When an unsupported 5-cation-layer HfO₂ (-111) slab cleaved from the monoclinic P21/c phase (at +1.5% biaxial strain, bare) is calculated with r2SCAN+rVV10 (remark: not checked against measurements), the surface energy σ (mean of both faces, relative to the equally strained crystal) is 1.6 J/m^2, the E − E_bulk(monoclinic P21/c, unstrained) is 455.9 meV per cation, the ΔE_bulk of the parent crystal at the same strain vs. the strain-free m-phase (P21/c) is 20.3 meV per cation and the magnitude of the vacuum-level offset between the two faces is 0.00 eV.
We ran PBEsol on r2SCAN+rVV10 geometries on a free-standing (101) film of 5 cation layers cut from tetragonal (P42/nmc) ZrO2 (indexed on a 3.6 × 3.6 × 5.2 Å cell, with 1 H2O taken up on each face per 45 Å² cell) (remark: the same calculation in r2SCAN+rVV10 missed its lab check) and found that its surface energy σ (mean of both faces, relative to the crystal and free H2O at 0 K) is 0.6 J/m^2 and its ΔE_ads per H₂O vs. the bare slab (exothermic if negative) is -1.594 eV.
We ran r2SCAN+rVV10//rev-vdW-DF2 on the (001) facet of tetragonal Al₃Ta (No. 139) (outer planes as cut: AlTa/Al2/AlTa/Al2 at depths of 0.0/2.1/4.3/6.4 Å, axes: 3.8 × 3.8 × 8.6 Å) (remark: not checked against measurements) and found that its surface energy σ (at mid-range chemical potentials) is 2.8 J/m^2.
We ran r2SCAN on r2SCAN+rVV10 geometries on an antipolar Pbca Hf₀.₅Zr₀.₅O₂ (100) slab in vacuum (6 cation layers) (indexed on a 10.0 × 5.2 × 5.1 Å cell, Hf and Zr in alternate planes, with 1 × (O replaced by 2 F) on each face per 27 Å² cell) (remark: not checked against measurements) and found that its surface energy σ (mean of both faces, relative to the crystal and free HF and H2O at 0 K) is 0.4 J/m^2, its formation energy relative to bulk monoclinic P21/c and gas-phase HF and H₂O at 0 K is 144.1 meV per cation, its parent-crystal ΔE vs. bulk monoclinic (P21/c) is 40.9 meV per cation, its substitution energy per O replaced with 2 F, relative to the clean slab, with HF as reactant and H₂O as by-product (negative if exothermic) is -2.667 eV and its magnitude of the vacuum-level offset between the two faces is 0.00 eV.
When a substrate-free film of 6 cation layers cut parallel to (11-20) from a wurtzite-type ZnO crystal (P63mc) (bare) is calculated with one-shot HSE06 on r2SCAN+rVV10 orbitals and geometries (remark: not checked against measurements), the surface energy σ (mean of both faces) is 1.0 J/m^2 and the energy relative to bulk wurtzite (P63mc) is 315.3 meV per cation.
We ran DFT (PBEsol) on the (2 2 -1) free surface of cubic RuAl (No. 221) (unreconstructed, vicinal to (110), lowest-energy edge termination in PBEsol at midway chemical potentials, whose least coordinated atom is Al with 7 neighbours, with 0.5 more Al atoms per period than the crystal and its terraces would have) (remark: not checked against measurements) and found that its surface energy σ (chemical potentials midway between the pure elements' limits) is 2.5 J/m^2.
We ran RPBE//rev-vdW-DF2 on the (110) surface of HfSi (Pnma) (outer planes as cut: Hf/Si/Si/Hf at depths of 0.0/0.4/0.7/1.2 Å, axes: 6.9 × 3.8 × 5.2 Å) (remark: not checked against measurements) and found that its surface energy σ is 1.6 J/m^2.
When the (100) facet of cubic IrAl (No. 221) (outer planes as cut: Al/Ir/Al/Ir at depths of 0.0/1.5/3.0/4.5 Å) is calculated with optB88-vdW//rev-vdW-DF2 (remark: not checked against measurements), the surface energy σ (at mid-range chemical potentials) is 2.6 J/m^2.
When the (2 -1 1) free surface of cubic NiAl (No. 221) (unreconstructed, vicinal to Al-ended (100), second lowest-energy edge termination in PBEsol at midway chemical potentials, whose least coordinated atom is Ni with 8 neighbours, with 1 fewer Al atom per period than the crystal and its terraces would have) is calculated with r2SCAN+rVV10 on rescaled PBEsol geometries (remark: not checked against measurements), the surface energy σ (chemical potentials midway between the pure elements' limits) is 2.4 J/m^2.
We ran r2SCAN+rVV10 on rescaled PBEsol geometries on the (4 3 -3) free surface of WSi₂ (C11b structure, unreconstructed, vicinal to (110)) (remark: not checked against measurements) and found that its surface energy σ is 2.9 J/m^2.
When a freestanding rutile-type TiO₂ (P42/mnm) nanosheet with (110) faces and a thickness of 4 cation layers (2×1 cell, with 2 NH3 taken up on each face per 38 Å² cell) is calculated with r2SCAN+rVV10 (remark: not checked against measurements), the surface energy σ (mean of both faces, relative to the crystal and free NH3 at 0 K) is 0.0 J/m^2.
We ran PBEsol on r2SCAN+rVV10 geometries on a free-standing (01-11) film of 4 cation layers cut from hexagonal (P-3m1) La2O3 (indexed on a 3.9 × 3.9 × 6.1 Å cell, bare) (remark: not checked against measurements) and found that its surface energy σ (mean of both faces) is 0.7 J/m^2, its energy relative to the bulk hexagonal (P-3m1) phase is 306.4 meV per cation and its magnitude of the vacuum-level offset between the two faces is 0.00 eV.
We ran RPBE//rev-vdW-DF2 on the (111) surface of TiSi (Pnma) (outer planes as cut: Si/Ti/Si/Ti at depths of 0.0/0.6/0.8/1.0 Å, axes: 6.5 × 3.6 × 5.0 Å) (remark: not checked against measurements) and found that its surface energy σ is 1.7 J/m^2.
Experimentally, Ta (Im-3m) has a mean surface energy of 2.5 J/m² (solid at melting point). We ran RPBE on rescaled PBEsol geometries on the (210) facet of cubic Ta (No. 229) (unreconstructed, vicinal to (110)) (remark: not checked against measurements) and found that its surface energy σ is 2.4 J/m^2.
We ran PBEsol on r2SCAN+rVV10 geometries on a substrate-free film of 6 cation layers cut parallel to (10-10) from a wurtzite-type AlN crystal (P63mc) (at +2% biaxial strain, bare) (remark: not checked against measurements) and found that its surface energy σ (mean of both faces, relative to the equally strained crystal) is 2.1 J/m^2, its energy relative to the bulk wurtzite (P63mc) phase without strain is 366.3 meV per cation, its energy of the equally strained crystal that it was cut from relative to the bulk wurtzite (P63mc) phase without strain is 12.7 meV per cation and its magnitude of the vacuum-level offset between the two faces is 0.00 eV.
In the lab, Mo (Im-3m) shows a mean surface energy of 1.96 J/m² (at melting point). We ran LDA on rescaled PBEsol geometries on the (411) surface of Mo (Im-3m) (unreconstructed, vicinal to (211)) (remark: not checked against measurements) and found that its surface energy σ is 3.6 J/m^2.